Computed values

At the DD-RSH-CAM with spin-orbit coupling level, Mo<sub>2</sub>Te<sub>3</sub>Se (P6<sub>3</sub>/mmc) shows a calculated bandgap difference (lowest direct − fundamental, DD-RSH-CAM) of 0.03 eV.